Computed values

Compound & Space group & System & Method & Remark & Result \\
\hline
Sr3PbCu2O6 & P1 & C2 ordering & HSE & doubtful & largest single-site spin moment (m_max) 0.387 μ_B \\
sodium trichloride (NaCl3) & R-3m & -1% uniaxial strain parallel to [1-100] & MS1 & doubtful: the cells may differ in a second way, such as a distortion that only some of them made, so their differences needn't come from the stated change & hole effective mass (harmonic mean over directions) 2.560 m0; total energy per atom referenced to zero strain -0.792 meV per atom; uniaxial stress σ (positive in tension) 0.036 GPa \\
Cu3IrCd8 & Pm-3m & - & HSE & without LO-TO splitting & ω_max(Γ) 166 cm-1 \\
Mg5S4Te & I-4 & - & HSE & - & electron band mass 0.24 m0 \\
CoNiAl5 & R3m & - & r²SCAN & - & crystal density 4.358 g/cm3; mean NN distance 2.494 Å; length of lattice vector a 2.785 Å; length of lattice vector c 42.96 Å; average distance from the Ni site to its 12 nearest neighbors 2.619 Å \\
CaOF & C2/m & (001)-plane biaxial strain: +3.6% & r²SCAN+rVV10 & doubtful & hole effective mass (harmonic mean over directions) 7.563 m0 \\
SrLaO4 & C2/m & 64% unlike-species pairs, C2/m ordering & SevenNet-l3i5 (machine-learned potential) & - & relative energy vs. Cm ordering -9.354 meV per atom \\
CaPdS2O & Cmcm & - & r²SCAN & - & density of states within about 0.2 eV of the Fermi energy 0.432 states/eV per atom \\
NaTlZn2P2 & P-3m1 & - & GGA-PBEsol & doubtful & relative permittivity ε_r (electronic contribution, averaged over directions) 13.04; n_∞ (orientational average) 3.611 \\
V2Pt2S6TeSe & P1 & - & r²SCAN+D3(BJ) & - & enthalpy of formation -0.70 eV/atom \\
C10H10F6IN2P & C2/m & (100) biaxial strain, ε_∥ = -1.5%, ε_⊥ = 0 & HSE06+D3(BJ) & doubtful & hole effective mass (harmonic mean over directions) 1.542 m0 \\
RaBi2O6 & P-31m & - & r²SCAN & - & electron band mass 0.41 m0 \\